{"compound": "diamond cubic Si", "space_group": "Fd-3m", "system": "Zn on Si's site next to interstitial C, net spin 1 μB at charge +1 and 0 μB at charge 0", "method": "HISS", "remark": "it has rearranged away from the named sites; the same atoms are lower as another defect; such barriers missed their lab check, and real ones can be far lower", "Marcus capture barrier (electron capture at charge +1) [eV]": 0.26, "classical capture barrier from the configuration-coordinate curves (hole capture at charge 0) [eV]": 0.20, "Marcus capture barrier (hole capture at charge 0) [eV]": 0.05}